{"compound": "LiSrBO3", "space_group": "#14", "system": "Ga substitutional on B (Ga_B), 1 out of 4", "method": "r²SCAN", "substitution energy [eV]": 3.8}
{"compound": "Ni3N", "space_group": "P6322", "system": "P substituting for N, 25% P", "method": "PBEsol+DMFT", "largest lasting moment of a d shell in the paramagnet [μB]": 0.100, "largest instantaneous moment of a d shell [μB]": 1.074}
{"compound": "HfAu5", "space_group": "Cmmm", "method": "MS-PBEl", "remark": "doubtful: it includes the strain energy of another functional's geometry", "formation energy [eV per atom]": -0.3}
{"compound": "Ba2BiNbO6", "space_group": "#15", "system": "Zr substitutional on Bi (Zr_Bi), 1 out of 4", "method": "r2SCAN+rVV10", "remark": "doubtful: it includes the strain energy of another functional's geometry", "substitution energy [eV]": -5.9}